Task: estimate the ωB97M-V//r2SCAN+rVV10 result for the reaction BuPO3H2 → O2P(OH)Bu* + H* (by O-H scission; BuPO3H2 = butylphosphonic acid) on hydroxylated m-ZrO2(-111) slab carrying 4.5 bridging OH per nm² (in-plane cell area 1.33 nm²) (remark: not checked against measurements; the product is barely a minimum).
Answer: reaction energy (from the separated reactants to the adsorbed products) -2.46 eV

Q: What does optB88-vdW//r2SCAN+rVV10 give for the reaction [C2H3O2]* + MoO2Cl2 → Cl* + [C2H3O2]MoO2Cl* at a full inhibitor layer of acetic acid (bound by AcOH + OH* → C2H3O2* + H2O; 5.7 per nm²), less one molecule per cell, on wurtzite CoO(0001) with 5.7 bridging OH per nm² (a model of cobalt's native oxide) (1.40 nm² cell) (remark: not checked against measurements; this method nearly closes the oxide's gap)?
A: The reaction energy (from the separated reactants to the adsorbed products) is -0.74 eV.